According to HSE06 + Boltzmann transport with a constant relaxation time, Hf2CuSb3 (P-4m2) (r2SCAN structure) (remark: the same calculation in r2SCAN missed its lab check on Hall coefficients for a constant mean free path; a component's sign depends on the scattering that is assumed; so anisotropic that a polycrystal's value can lie far from the mean) has an ordinary weak-field Hall coefficient at 295 K (negative if electron-like) (field along a) of 4.13 ×10⁻¹⁰ m³/C, an ordinary weak-field Hall coefficient at 295 K (negative if electron-like) (field along c) of 2.44 ×10⁻¹⁰ m³/C and an ordinary weak-field Hall coefficient at 295 K (negative if electron-like) (averaged over directions) of 3.56 ×10⁻¹⁰ m³/C.
According to r2SCAN+SOC + Boltzmann transport with a constant relaxation time, tetragonal NiRhP (nickel rhodium phosphide) (P4/nmm) (r²SCAN geometry) (remark: the same calculation in r2SCAN missed its lab check on Hall coefficients for a constant mean free path; a component's sign depends on the scattering that is assumed) has an ordinary weak-field Hall coefficient at 295 K (negative if electron-like) (field along a) of -2.23 ×10⁻¹⁰ m³/C, an ordinary weak-field Hall coefficient at 295 K (negative if electron-like) (field along c) of 4.64 ×10⁻¹⁰ m³/C and an ordinary weak-field Hall coefficient at 295 K (negative if electron-like) (averaged over directions) of 0.062 ×10⁻¹⁰ m³/C.
According to HSE06 + Boltzmann transport with a constant mean free path, tetragonal intermetallic MoNi₄ (I4/m) (r²SCAN geometry) (remark: the same calculation in r2SCAN missed its lab check) has an ordinary weak-field Hall coefficient at 295 K (negative if electron-like) (field along a) of 0.268 ×10⁻¹⁰ m³/C, an ordinary weak-field Hall coefficient at 295 K (negative if electron-like) (field along c) of 1.60 ×10⁻¹⁰ m³/C and an ordinary weak-field Hall coefficient at 295 K (negative if electron-like) (averaged over directions) of 0.714 ×10⁻¹⁰ m³/C.
According to r2SCAN + Boltzmann transport with a constant mean free path, hexagonal intermetallic Hf₆PtAl₂ (P-62m) (r²SCAN geometry) (remark: this method missed its lab check; so anisotropic that a polycrystal's value can lie far from the mean) has an ordinary weak-field Hall coefficient at 295 K (negative if electron-like) (field along a) of -2.96 ×10⁻¹⁰ m³/C, an ordinary weak-field Hall coefficient at 295 K (negative if electron-like) (field along c) of 18.9 ×10⁻¹⁰ m³/C and an ordinary weak-field Hall coefficient at 295 K (negative if electron-like) (averaged over directions) of 4.34 ×10⁻¹⁰ m³/C.